First-principles data

Crystal & Theory & Remark & Unrelaxed work of separation [J/m^2] \\
\hline
Co3Hf gate electrode on a-SiO2 & DFT (r2SCAN) & a learned potential made the glass & 1.791 \\
Ta3Ba on amorphous SiO2 & DFT (r2SCAN) & a learned potential made the glass; the effective work function missed its lab check & 1.519 \\
Ag3Sr gate electrode on a-SiO2 & DFT (r2SCAN) & a learned potential made the glass & 1.591 \\
Os3Hf gate electrode on a-SiO2 & DFT (r2SCAN) & a learned potential made the glass & 1.706 \\
Hf3Pd gate electrode on a-SiO2 & DFT (r2SCAN) & a learned potential made the glass; the effective work function missed its lab check & 2.339 \\
IrTa gate electrode on a-SiO2 & DFT (r2SCAN) & a learned potential made the glass & 1.654 \\
ReZr gate electrode on a-SiO2 & DFT (r2SCAN) & a learned potential made the glass & 2.641 \\
Nb3Sc gate electrode on a-SiO2 & DFT (r2SCAN) & a learned potential made the glass & 2.427 \\
largely disordered BaCr gate electrode on a-HfSiO4, with 2 interfacial O atoms per nm² & DFT (r2SCAN) & a learned potential made the glass & 2.229 \\
Os3V gate electrode on a-SiO2 & DFT (r2SCAN) & a learned potential made the glass & 1.312 \\
Zr3V gate electrode on a-SiO2 & DFT (r2SCAN) & a learned potential made the glass; the effective work function missed its lab check & 2.486 \\
MgNb gate electrode on a-SiO2 & DFT (r2SCAN) & a learned potential made the glass & 1.371 \\
Ta3Nb gate electrode on a-SiO2 & DFT (r2SCAN) & a learned potential made the glass; the effective work function missed its lab check & 2.457 \\
W3Ta gate electrode on a-SiO2 & DFT (r2SCAN) & a learned potential made the glass & 1.925 \\
HfPd gate electrode on a-SiO2 & DFT (r2SCAN) & a learned potential made the glass & 1.805 \\
W3Ni gate electrode on a-SiO2 & DFT (r2SCAN) & a learned potential made the glass & 1.340 \\
Ti3Co gate electrode on a-SiO2 & DFT (r2SCAN) & a learned potential made the glass; the effective work function missed its lab check & 2.587 \\
MnTa gate electrode on a-SiO2 & DFT (r2SCAN) & a learned potential made the glass & 2.045 \\
BaNi gate electrode on a-SiO2 & DFT (r2SCAN) & a learned potential made the glass; the effective work function missed its lab check & 1.372 \\
Mo3La on amorphous SiO2 & DFT (r2SCAN) & a learned potential made the glass & 1.831 \\
Nb gate electrode on a-SiO2 & DFT (r2SCAN) & a learned potential made the glass; the effective work function missed its lab check & 2.237 \\
Ni3Y gate electrode on a-SiO2 & DFT (r2SCAN) & a learned potential made the glass & 1.672 \\
Nb3Cu gate electrode on a-SiO2 & DFT (r2SCAN) & a learned potential made the glass & 1.677 \\
Lu3W on amorphous SiO2 & DFT (r2SCAN) & a learned potential made the glass; the effective work function missed its lab check & 2.784 \\